zinc-blende aluminum phosphide, sodium replacing aluminum, charge state -2 by PBEsol (remark: its small supercell probably lowers the symmetry) → shortest Na–P distance around Na (×4) 2.57 angstrom, Na–P stretching force constant for the 4 nearest P neighbors 4.0 eV/Å²
zinc-blende InP (F-43m), Na on In's site, charge -2 by HSE06 (remark: its small supercell probably lowers the symmetry) → shortest Na–P distance around Na (×4) 2.63 angstrom, Na–P stretching force constant for the 4 nearest P neighbors 3.4 eV/Å²